{"compound": "beta-Ga2O3", "space_group": "C2/m", "system": "Li on Ga's site", "method": "r²SCAN, against HSE06's band edges", "trap depth of the deepest defect level, relative to the nearest band edge [eV]": 1.95}